Calculated properties

Calculations on a (110) slab of S4SnTi (thickness t ≈ 8 Å (ordered-cell indices)) with LDA yield an EA of 5.75 eV.

Calculations on neutral v(Ti) in NiSi2Ti [P4/mmm] (32-atom supercell) with GGA-PBEsol yield an average outward displacement of the defect's nearest neighbors of -0.123 angstrom and a maximum host-atom displacement of 0.135 angstrom.

Calculations on In2PSb [R-3m] with GGA-PBE yield an electronic DOS in a window of about ±0.2 eV centered on the Fermi energy of 0.489 states/eV per atom and a mean Fermi speed of 7.848 10⁵ m/s.

Calculations on neutral v(Sn) in ReS4Sn [P-6m2] (24-atom supercell) with PBE+D3(BJ) yield an electronic DOS in a window of about ±0.4 eV centered on the Fermi energy of 0.554 states/eV per atom.